{"compound": "InGa₃N₃Sb", "space_group": "Pmm2", "method": "DFT (r2SCAN)", "density of states within about 0.2 eV of the Fermi level [states/eV per atom]": 0.118}
{"compound": "Ge₂N₂O", "space_group": "Cmc2₁", "method": "mBJ", "theoretical band gap [eV]": 4.2}
{"compound": "SnF₂Br₂", "space_group": "Cmmm", "system": "+1.2% biaxial strain parallel to (010)", "method": "GLLB-SC", "electron effective mass [electron masses]": 0.48}
{"compound": "HfTiO4", "space_group": "Pc", "system": "+1% uniaxial strain along [100], other dimensions held", "method": "DFT (PBE)", "remark": "doubtful: the k-points may have missed a band edge, or a crossing of bands", "electron effective mass [electron masses]": 2.11}
{"compound": "CaPb₂Zr₃O₉", "space_group": "P4mm", "system": "-1% biaxial strain parallel to (001)", "method": "DFT (PBEsol)", "energy relative to the unstrained cell [meV/atom]": 1.760, "mean in-plane stress, positive in tension [GPa]": -1.892}
{"compound": "SnGeSi₂O₈", "space_group": "Imm2", "system": "15 GPa", "method": "HSE06@PBE", "theoretical band gap [eV]": 5.2}
{"compound": "Au2NiF5", "space_group": "Cmcm", "method": "PBE+U", "volume [Å³ per atom]": 15}
{"compound": "MoNbCN", "space_group": "P4/mmm", "method": "SevenNet-l3i5 (machine-learned potential)", "volume [Å³ per atom]": 11}
{"compound": "CsCl-type ScAg", "method": "optB88-vdW", "bulk modulus [GPa]": 87}
{"compound": "MgScGaO4", "space_group": "R3m", "system": "-1.5% biaxial strain in the (0001) plane", "method": "DFT (r2SCAN)", "volume [Å³ per atom]": 11}
{"compound": "Ba₆MnBi₅", "space_group": "Pmmn", "method": "DFT (PBE)", "magnetic moment [μB per atom]": 0.4}
{"compound": "HgZnSe₂", "space_group": "P3m1", "system": "uniaxially strained by +2.4% along [11̄00]", "method": "DFT (PBEsol)", "energy relative to the unstrained cell [meV/atom]": 2.003, "uniaxial stress, positive in tension [GPa]": 1.201}
{"compound": "Co₂PdNi₂", "space_group": "R3̄m", "method": "DFT (PBE)", "remark": "doubtful: it includes the strain energy of another functional's geometry", "formation energy [eV per atom]": 0.1}
{"compound": "magnesium metastannate", "space_group": "R3m", "system": "-2% biaxial strain parallel to (0001)", "method": "rev-vdW-DF2", "remark": "without LO-TO splitting", "highest zone-center phonon [cm⁻¹]": 764}
{"compound": "CoAg2Al3", "space_group": "P3m1", "system": "spins ferromagnetic", "method": "BLYP", "magnetic moment [μB per atom]": 0.2}
{"compound": "CdZnSn₂O₆", "space_group": "R3", "system": "46% unlike-species pairs, R3 ordering", "method": "DFT (PBE)", "lattice constant a [Å]": 5.478, "lattice constant c [Å]": 14.70, "density [g/cm³]": 6.666, "mean distance to the nearest neighbour [Å]": 2.088}
{"compound": "WSnS₂Se₂", "system": "two-dimensional structure", "method": "DFT (PBEsol)", "density of states within about 0.2 eV of the Fermi level [states/eV per atom]": 0.258}
{"compound": "B₅P₃As₂", "space_group": "R3m", "method": "MACE-MPA-0 (machine-learned potential)", "elastic constant C44 [GPa]": 83.49, "Poisson's ratio (Hill average)": 0.266, "Vickers hardness (empirical estimate) [GPa]": 14.08, "longitudinal speed of sound in a polycrystal [km/s]": 8.639, "transverse speed of sound in a polycrystal [km/s]": 4.875, "elastic Debye temperature [K]": 694.6}
{"compound": "hcp niobium", "method": "EAM (force field)", "remark": "doubtful: it relaxed to a cell whose proportions differ from the given one's by over 8%", "energy relative to the bcc structure [meV/atom]": 187.0}
{"compound": "Ge₂SeTe", "system": "two-dimensional structure", "method": "HSE03", "theoretical band gap [eV]": 0.8}
{"compound": "ScYAlN₃", "space_group": "I4mm", "method": "DFT (PBE)", "electron effective mass [electron masses]": 0.22}
{"compound": "SiGe₅N₈", "space_group": "Pm", "system": "+1.5% biaxial strain parallel to (001)", "method": "DFT (r2SCAN)", "lattice constant a [Å]": 8.085, "lattice constant b [Å]": 3.098, "lattice constant c [Å]": 7.939, "density [g/cm³]": 4.880, "mean distance to the nearest neighbour [Å]": 1.815, "shortest distance from N to its first shell of neighbours [Å]": 1.735}
{"compound": "Na₂Ti₇Cr₂O₁₉", "space_group": "C2/m", "method": "PBE+U", "largest spin moment on one atom [μB]": 2.210}
{"compound": "SnGeS2", "space_group": "P4/nmm", "method": "rev-vdW-DF2", "theoretical band gap [eV]": 0.2}
{"compound": "FeGeSi", "space_group": "Cmmm", "method": "PET-OMat-S (machine-learned potential)", "formation energy [eV per atom]": -0.1}
{"compound": "In₃Li₅O₄", "space_group": "P2", "method": "DFT (PBE)", "density of states within about 0.4 eV of the Fermi level [states/eV per atom]": 0.134}
{"compound": "WC-type niobium nitride", "space_group": "P6̄m2", "system": "+2% biaxial strain in (0001), no Poisson relaxation", "expt.": "unstrained NbN (δ, cubic, Fm-3m): band gap 0 eV (a metal, no gap)", "method": "LDA+SOC", "theoretical band gap [eV]": 0.0}
{"compound": "PbCdH4", "space_group": "P4/mmm", "system": "at 6 GPa", "method": "DFT (PBE)", "lattice constant a [Å]": 3.643, "lattice constant c [Å]": 5.233, "density [g/cm³]": 7.739, "mean distance to the nearest neighbour [Å]": 2.207, "shortest distance from H to its first shell of neighbours [Å]": 2.189, "longest distance from H to its first shell of neighbours [Å]": 2.806}
{"compound": "TlF", "system": "sheet", "method": "vdW-DF-cx", "hole mass (harmonic mean over directions) [m_e]": 1.000}
{"compound": "TaCoCr", "space_group": "P3m1", "method": "AM05", "density of states within about 0.2 eV of the Fermi level [states/eV per atom]": 0.984, "mean Fermi velocity [10⁵ m/s]": 2.535, "spin polarisation near the Fermi level [%]": 1.55, "largest spin moment on one atom [μB]": 1.538}
{"compound": "HZO", "space_group": "R3̄m", "method": "DFT (PBE)", "volume [Å³ per atom]": 11}
{"compound": "NbTi3Si2Ge2", "space_group": "Pm", "method": "PET-MAD-S 1.6 (machine-learned potential)", "shear modulus (Hill average) [GPa]": 72.26, "Young's modulus (Hill average) [GPa]": 180.8, "Poisson's ratio (Hill average)": 0.251, "longitudinal speed of sound in a polycrystal [km/s]": 6.127, "transverse speed of sound in a polycrystal [km/s]": 3.534, "elastic Debye temperature [K]": 466.4}